We ran r²SCAN+rVV10 on OH adsorbed on bare Ir(111) (coverage 0.98 per nm², intact) and found that its q_ads (Bader, net) is -0.42 e, its adsorbate-induced work function change is -0.21 eV and its adsorbate magnetic moment, Hirshfeld spin analysis, magnitude is 0.00 μ_B.
We ran DFT-r2SCAN on cubic CoSi2(100) surface [Fm-3m, #225] (fluorite-type structure, 15.9 Å slab, relaxed in the 1×1 cell, cut between atomic planes 1.33 Å apart, with Co outermost on one side and Si on the other, on the side cut with Si outermost, for the Co atom 1.29 Å below the outermost atom) (remark: r2SCAN probably overstates the clean faces' magnetism) and found that its vertical shift from the bulk lattice site (positive towards the vacuum) is 0.01 Å, its lateral atomic relaxation from the bulk-truncated position is 0.00 Å, its Bader effective charge Q is -1.19 e, its minimum Co-Si distance is 2.278 Å and its local magnetic moment is 0.00 μ_B.
We ran harmonic transition-state theory on rev-vdW-DF2 on the reaction Mo(acac)* + H* → Mo* + Hacac* on Mo(321) (Hacac: acetylacetone (enol), acac: acetylacetonate) (remark: this method missed its lab check on barriers; a much lower path may exist; only an estimate, as no saddle converged) and found that its log10 k_fwd (s⁻¹ per site, unit coverages) at 200 °C is -14.3, its log10 k_fwd (s⁻¹ per site, unit coverages) at 300 °C is -9.3, its log10 k_fwd (s⁻¹ per site, unit coverages) at 400 °C is -5.7 and its log10 kb (s⁻¹ per site, unit coverages) at 300 °C is 2.5.
When an O vacancy (charge +1; the missing O was bonded to 4 In; nearest metals In at 2.0 Å, In at 2.0 Å, In at 2.3 Å, In at 3.6 Å and In at 3.7 Å) in amorphous multicomponent oxide with In, Ga and Zn cations in a mole ratio of 5:1:3 is calculated with DFT-HSE06 (remark: not checked against measurements; a learned potential made the glass; it may ionize in a larger cell), the energy of charge state q minus the mean energy of states q−1 and q+1 (q is never stable when positive) is 0.84 eV.
When the aqueous-phase reaction of HF2⁻ with GeH2F-GeH3 (Ge cluster model) that breaks the Ge-Ge bond (3 further explicit waters, etchant at 1 mol/L, associative path) is calculated with ωB97M-V/SMD//B3LYP-D4 (remark: this method missed its lab check), the electronic energy of the pre-reaction complex with respect to the separated reactants is -27.7 kJ mol⁻¹, the Eel(INT1, adduct) − Eel(separated reactants) is -36.2 kJ mol⁻¹, the electronic energy of the second transition state relative to the separated reactants (Ge-F forms, Ge-Ge breaks and H transfer) is 78.9 kJ/mol, the ΔEel(separated reactants → IM2, bond broken and new group on the central atom) is 60.2 kJ mol⁻¹, the electronic energy of the hydrogen-transfer transition state (TS3) referenced to the infinitely separated reactants is 70.8 kJ mol⁻¹ and the electronic energy of the exit-channel complex relative to the separated-reactant asymptote is -55.5 kJ mol⁻¹.
When a C atom (bonded to 3 H and N; one of 10 alike) of intact adsorbed Ta(NMe2)5 on Si(100)-(2×1), with one OH and one H on each dimer, and every OH on the same side of the row (coverage 0.85 per nm²) is calculated with HSE06 ΔSCF on r²SCAN+rVV10 geometries (remark: its lab check passed, but had no case like this), the C 1s core-level binding energy (CLBE, from the surface's pre-adsorption vacuum level, aligned to one measured peak) is 289.77 eV.
We ran HSE06 ΔSCF on r²SCAN+rVV10 geometries on a Cl atom (bonded to Ti, and to In of the surface) of intact adsorbed TiCl4 on clean amorphous InGaZnO4 (coverage 0.86 per nm²) (remark: not checked against measurements; one small patch, and a learned potential made the glass) and found that its Cl 2p3/2 binding energy shift relative to Cl bonded to Ti in gas-phase TiCl4 is -1.25 eV.
We ran ωB97M-V//ωB97X-D3(BJ) on the gas-phase ion-pair formation e⁻ + nPrCOOH → CH3CH2CH2CO⁺ + OH⁻ + e⁻ (parent molecule: butyric acid) (remark: not checked against measurements) and found that its thermodynamic threshold (T = 0 K) is 9.54 eV.
We ran ωB97M-V//ωB97X-D3(BJ) on dissociative electron ionisation of an isolated SiF3(OSiH3) molecule into SiF3⁺, neutral SiH3O and 2 outgoing electrons (remark: not checked against measurements) and found that its thermodynamic threshold (T = 0 K) is 15.19 eV.
When the etch step (*O)SiF3 + CH3F(g) → *OCH3 + SiF4(g) (CH3F breaking the last Si-O back bond; once the site has reacted with 2 HF) on hydroxylated α-cristobalite SiO2(101) (4.9 OH/nm², single silanols) (1.63 nm² cell) is calculated with HSE06-D3(BJ)//r²SCAN+rVV10 with a CCSD(T) cluster correction (remark: not checked against measurements), the energy change on adsorption of the intact reactant (negative if bound) is -0.34 eV, the E_rxn (non-interacting products minus non-interacting reactants) is -0.17 eV, the reaction energy from separated reactants to adsorbed products is -0.23 eV and the desorption energy E_des of the volatile product is 0.06 eV.
When rhombohedral Bi2Ge3Te6 [R3m, #160] is calculated with DFT-r2SCAN (remark: without dispersion, so weakly bound layers or chains may lie too far apart), the lattice parameter a (hexagonal setting) is 4.262 Å and the lattice parameter c (hexagonal setting) is 66.440 Å.
When tetragonal BaCd11 [I41/amd, #141] (r2SCAN structure) is calculated with DFT-PBEsol, the Fermi velocity averaged over the Fermi surface is 8.08 ×10⁵ m/s.
We ran RPBE//r²SCAN+rVV10 on the reaction HBr(g) → HBr(surface, split or whole) on initially bare monoclinic ZrO2(-111), after adsorbing 3.0 HBr per nm² (1.33 nm² cell) (remark: not checked against measurements; a rebuilt layer, which a real surface needn't reach) and found that its mean energy change of the reaction on going from zero to this coverage is -1.08 eV and its mean reaction energy between 1.5 nm⁻² and this coverage is -0.93 eV.
We ran B2GP-PLYP-D3(BJ)//ωB97X-D3(BJ) on the gas-phase dissociative ionization e⁻ + CrO2(OH) → CrO2 + OH⁺ + 2 e⁻ (remark: not checked against measurements; the double hybrid and the other functionals disagree; spin-contaminated) and found that its thermodynamic threshold (T = 0 K) is 15.61 eV.
We ran DFT-r2SCAN on a Zn atom (bonded to 4 O; 3.08 Å from the defect) at an O vacancy holding one H (charge +1; as H on metal; the missing O was bonded to 1 In and 3 Zn; nearest metals Zn at 1.9 Å, Zn at 2.0 Å, In at 2.3 Å, Zn at 2.4 Å and Zn at 3.1 Å) in amorphous In-Zn oxide (In:Zn = 1:3) (remark: not checked against measurements; a learned potential made the glass; without the cell's charged background, about 0.2 eV higher per unit of positive charge; with the core hole its sign may differ) and found that its initial-state ΔBE(Zn 1s) vs. the Zn mean in the defect-free film is -0.05 eV and its ΔEB(Zn 1s, initial state) with respect to the same site in the defect-free cell is 0.30 eV.
We ran r²SCAN+rVV10//rev-vdW-DF2 on HMe-amd adsorbed on Sc/Si-terminated ScSi(010) (axes c < a < b) (HMe-amd: N,N'-dimethylacetamidine) (remark: the same calculation in rev-vdW-DF2 missed its lab check; the program warned about an electronic state) and found that its adsorption energy, with more negative values meaning stronger binding is -1.73 eV and its ΔEf (vs. CH4(g), NH3(g), H2(g)) is 3.41 eV.